Computed values

crystal	system	functional	remark	aluminum-27 A-tensor principal value closest to zero [MHz]	intermediate-magnitude principal value of the ²⁷Al hyperfine tensor [MHz]	largest-magnitude principal value of the ²⁷Al hyperfine tensor [MHz]
2H-aluminum nitride	Be–Si complex (Be_Al–Si_Al), charge +1, spin 1/2, about Cs symmetry, nucleus: Al with 4 N at 1.89 to 1.90 Å, 2.84 Å from the atom with the most spin	HSE	the isotropic part lacks core polarization	6.19	6.20	7.41